Simulation summary

LAK predicts that tetragonal VO$_2$ (I4/m) (under 15 GPa pressure) has a density of states within about 0.4 eV of the Fermi energy of 0.340 states/eV per atom, a spin polarisation of the electronic states near the Fermi level of 99.90 % and a maximum local spin moment of 1.067 μB.

DFT-PBE gives monoclinic HfZr$_4$Ti$_3$Si$_8$ (Pm) a density of states within about 0.4 eV of the Fermi energy of 0.364 states/eV per atom.

DFT-r2SCAN predicts that tetragonal NbWCr$_2$N$_2$ (P4/nmm) (ordering with P4/nmm symmetry, 0% of pairs unlike) has a density of states within about 0.4 eV of the Fermi energy of 0.425 states/eV per atom.

DFT-PBEsol predicts that cubic Pd$_3$Cd$_7$ (Im$\bar{3}$m) has a density of states within about 0.4 eV of the Fermi energy of 0.385 states/eV per atom.